First-principles data

Within GGA-PBEsol, Cd1 Hg1 Te4 Zn2 in Pm (+2.4% biaxial strain in the (001) plane, other dimensions held) is found to have a mean in-plane stress (negative in compression) of 2.271 GPa.

Within GGA-PBEsol, Al1 In4 Mg2 Sn4 Zn1 in I222 (-1.5% biaxial strain in the (010) plane, other dimensions held) is found to have a mean in-plane stress (negative in compression) of -1.827 GPa.

Within r²SCAN, Au12Zn3Cu in Im-3m (+2.4% biaxial strain in the (001) plane, other dimensions held) is found to have a mean in-plane stress (negative in compression) of 6.277 GPa.

Within GGA-PBEsol, Ni1 Sb1 Y1 in F-43m (+1.6% biaxial strain in the (001) plane, other dimensions held) (remark: doubtful) is found to have a mean in-plane stress (negative in compression) of 3.779 GPa.

27H-silicon carbide (+1% biaxial strain in the (0001) plane, other dimensions held) was studied in GGA-PBEsol, where its mean in-plane stress (negative in compression) equals 5.827 GPa.

Au1 Hf1 Ni2 Zr1 in Cmmm (+2% biaxial strain in the (001) plane) was studied in r²SCAN, where its mean in-plane stress (negative in compression) equals 4.197 GPa.

Within r²SCAN, Al3B2Sb5 in I-4m2 (-4.5% biaxial strain in the (001) plane) is found to have a mean in-plane stress (negative in compression) of -6.292 GPa.

Within r2SCAN+rVV10, Mo1 Te8 W3 in Imm2 (+2% biaxial strain in the (010) plane, other dimensions held) is found to have a mean in-plane stress (negative in compression) of 3.040 GPa.

Within r²SCAN, KYbBr3 in Pm-3m (+1.5% biaxial strain in the (111) plane) (remark: 4f levels left out) is found to have a mean in-plane stress (negative in compression) of 0.497 GPa.

Cr1 Ir7 in Fm-3m (+3% biaxial strain in the (111) plane) was studied in GGA-PBEsol, where its mean in-plane stress (negative in compression) equals 20.14 GPa.

Nb3SnC in Cmcm (+1% biaxial strain in the (100) plane) was studied in r²SCAN, where its mean in-plane stress (negative in compression) equals 1.968 GPa.

Within GGA-PBEsol, Hf5 Zn3 in P4/mmm (-3% biaxial strain in the (001) plane, other dimensions held) is found to have a mean in-plane stress (negative in compression) of -8.654 GPa.

Within r²SCAN, Ge1 Ni2 Si1 in P4/nmm (+3% biaxial strain in the (001) plane, other dimensions held) is found to have a mean in-plane stress (negative in compression) of 8.578 GPa.

lanthanum arsenate in I41/amd (-3% biaxial strain in the (001) plane) was studied in GGA-PBEsol, where its mean in-plane stress (negative in compression) equals -6.302 GPa.

Ba2 Cu1 Ir1 O6 in I4/m (+2% biaxial strain in the (100) plane) was studied in GGA-PBEsol, where its mean in-plane stress (negative in compression) equals 3.798 GPa.

Within GGA-PBEsol, Ga2 In2 Se1 Te3 in R3m (-3.6% biaxial strain in the (0001) plane, other dimensions held) is found to have a mean in-plane stress (negative in compression) of -4.878 GPa.

Within r²SCAN, CoPt3 in Pm-3m (+2% biaxial strain in the (110) plane, other dimensions held) (remark: doubtful: the cells may be in different spin or electronic states, so their differences needn't come from the stated change) is found to have a mean in-plane stress (negative in compression) of 10.48 GPa.

Within r²SCAN, Cu1 Ga1 S1 Te1 in Cc (+2% biaxial strain in the (001) plane, other dimensions held) is found to have a mean in-plane stress (negative in compression) of 2.706 GPa.

Within GGA-PBEsol, monoclinic fergusonite lutetium niobate (+4.5% biaxial strain in the (001) plane) (remark: doubtful) is found to have a mean in-plane stress (negative in compression) of 2.147 GPa.

Within r²SCAN, As3 La4 P1 Pd2 Pt2 in C2 (+2% biaxial strain in the (001) plane) is found to have a mean in-plane stress (negative in compression) of 4.459 GPa.

Al1 Cu4 in P213 (+1% biaxial strain in the (001) plane) was studied in r²SCAN, where its mean in-plane stress (negative in compression) equals 1.697 GPa.

O4 Ti1 W1 in I41md (+2.4% biaxial strain in the (001) plane, other dimensions held) was studied in r²SCAN, where its mean in-plane stress (negative in compression) equals 12.46 GPa.

Mg1 Mn1 Se2 in P-4m2 (+2% biaxial strain in the (001) plane) was studied in GGA-PBEsol, where its mean in-plane stress (negative in compression) equals 0.752 GPa.

Within GGA-PBEsol, Au3 Ca2 Ga4 Ni1 in P-4m2 (+3.6% biaxial strain in the (100) plane) is found to have a mean in-plane stress (negative in compression) of 2.532 GPa.